Crystal; Space group; System; Theory; DOS within ~0.4 eV of EF [states/eV per atom]
Sr2Pd4InAs3; C222; Ca_Sr, 1 in every 6 substituted; HSE06; 0.432
CaCu6Si2; P4/mmm; -; v2-sregTM; 0.298